| crystal | space group | functional | result |
|---|---|---|---|
| NaCaPaS4 | Imma | r2SCAN+rVV10 | mean Bader basin volume (Na) 10.6 Å³; mean Bader basin volume (Ca) 13.4 Å³; mean Bader basin volume (Pa) 18.9 Å³; mean Bader basin volume (S) 36.1 Å³ |
| CuNi$_3$Ca$_2$ | R$\bar{3}$m | r2SCAN | mean Bader basin volume (Ca) 12.7 Å³; mean Bader basin volume (Ni) 16.9 Å³; mean Bader basin volume (Cu) 16.4 Å³ |
| C$_{14}$H$_4$N$_2$O$_8$Pb$_2$ | C2/c | r2SCAN+rVV10 | mean Bader basin volume (Pb) 24.1 Å³; mean Bader basin volume (C) 8.5 Å³; mean Bader basin volume (O) 16.1 Å³; mean Bader basin volume (N) 12.8 Å³; mean Bader basin volume (H) 5.0 Å³ |
| CdHgCs$_2$Cl$_6$ | Fm$\bar{3}$m | r2SCAN+rVV10 | mean Bader basin volume (Cs) 37.3 Å³; mean Bader basin volume (Hg) 18.9 Å³; mean Bader basin volume (Cd) 15.4 Å³; mean Bader basin volume (Cl) 30.1 Å³ |